amorphous InGaZnO4 generated with a cooling rate of 3 K/ps, nearest metal to an H on metal at an O vacancy holding one H (charge +1) by HSE06 ΔSCF on r²SCAN geometries (remark: not checked against measurements; a learned potential made the glass; some sites include a lasting rearrangement of the glass) -> 1σ spread of the In 3d core-level binding-energy shift over 5 sites where that atom is In 0.44 eV, 1σ spread of the Zn 2p core-level binding-energy shift over 7 sites where that atom is Zn 0.32 eV
amorphous In2O3, nearest metal to an H on metal at an O vacancy holding one H (charge +1) by HSE06 ΔSCF on r²SCAN geometries (remark: not checked against measurements; a learned potential made the glass; some sites include a lasting rearrangement of the glass) -> 1σ spread of the In 3d core-level binding-energy shift over 12 sites where that atom is In 0.24 eV
amorphous ternary oxide containing indium and zinc in a mole ratio of 2 to 1, metal atom (of those within 4 Å) whose 1s level changes most at an O vacancy (charge +2) by HSE06 ΔSCF on r²SCAN geometries (remark: not checked against measurements; a learned potential made the glass; some sites include a lasting rearrangement of the glass) -> 1σ spread of the In 3d core-level binding-energy shift over 5 sites where that atom is In 0.12 eV